Formula & Space group & Functional & Enthalpy of mixing ΔH$_{mix}$ from the Pm end members Ba$_{4}$Zn$_{2}$N$_{2}$AsP and Ba$_{4}$Zn$_{2}$N$_{2}$SbAs [meV atom⁻¹] \\
\hline
Ba$_{8}$Zn$_{4}$N$_{4}$SbAs$_{2}$P & Cm, #8 & r²SCAN & -0.080 \\